Formula	Symmetry	System	Theory	Remark	Result	experiment
zinc-blende InP	F-43m, No. 216	(1 1 0) facet, 8.4 Å thick film	HSE06@PBE	-	calculated band-gap energy 1.84 eV	bulk InP (F-43m): band gap = 1.34 eV (298 K)
monoclinic In2Ge2O7	-	-	SevenNet-l3i5 (machine-learned potential)	-	formation energy per atom -1.63 eV per atom	-
Lu2Si4TaNbO16	P-4m2	-	r2SCAN	doubtful: it includes the strain energy of another functional's geometry	energy of mixing ΔE_mix (reference states: LuSi2NbO8 and LuSi2TaO8, both in space group I-4m2) -0.012 meV/atom	-
monoclinic Nb5VN3	Cm, No. 8	-	PBE	-	lattice parameter along the a axis 5.236 angstrom; b-axis length 9.119 angstrom; lattice constant c 4.928 angstrom; ρ_calc 7.871 g/cm3; average nearest-neighbour interatomic distance 2.105 angstrom; β angle of the conventional unit cell 91.42 deg	-
α-Ga2O3	R-3c, No. 167	neutral gallium vacancy, 40-atom cell, Ga-rich growth conditions	PBE+D3	doubtful: it includes the strain energy of another functional's geometry	E_form 9.10 eV	-
monoclinic CdMnTi2O6	Pc, No. 7	-	r2SCAN	not the ground state	maximum local spin moment 4.081 μ_B	-
Cd6Te3S2Se	Cm	-	PBE	doubtful: it includes the strain energy of another functional's geometry	energy of mixing ΔE_mix (reference states: Cd6S5Se and Cd6Te5Se, both in space group Cm) 18.55 meV/atom	-
kesterite Cu2ZnSnS4	-	indium-on-zinc substitution, 1/4 substitution	MACE-MPA-0 (machine-learned potential)	-	energy of substitution 0.67 eV	-
orthorhombic Mg2Cd2SeTe3	Pmmm, No. 47	neutral cadmium-on-magnesium antisite defect, supercell size: 32 atoms, reference: pure elements	PBEsol	-	E_form 1.28 eV	-
fluorite CdF2	Fm-3m, No. 225	(1 1 1) facet, 15.6 Å thick film	HSE06@PBE	-	valence band maximum below the vacuum level 9.90 eV	CdF2 (Fm-3m): ionisation energy = 11.7 eV (photoemission threshold, UPS)
orthorhombic NbW2ReS8	Pmm2, No. 25	molybdenum-on-tungsten substitution (site 2 of 2), 1/4 substitution	vdW-DF-C09	-	density of states within about 0.4 eV of the Fermi energy 0.340 states/eV per atom	-
trigonal Ga2AlN3	P3m1, No. 156	(11-20) facet, 9.5 Å thick film	LDA	doubtful: it includes the strain energy of another functional's geometry	surface energy γ 2.24 J/m²	-
rhombohedral BiSbTe3	R3m, No. 160	isolated sheet, layer count 2	LDA	-	calculated min. direct gap 0.513 eV	-
hexagonal WMo3N4	P-6m2, No. 187	-	PBEsol	-	lattice parameter along the a axis 2.833 angstrom; lattice constant c 11.34 angstrom	-
orthorhombic Co2Ni3Al5	Cmmm, No. 65	neutral nickel-on-aluminum antisite defect (next to 6 Co and 2 Ni), supercell size: 40 atoms, reference: pure elements	PBEsol	-	E_form 1.45 eV	-
rock-salt BaSe	Fm-3m, No. 225	(1 1 0) facet, 11.6 Å thick film	HSE06@PBE	-	valence band maximum below the vacuum level 4.34 eV	BaSe (cubic, Fm-3m): ionisation energy = 4.7 eV (298 K, photoelectric threshold)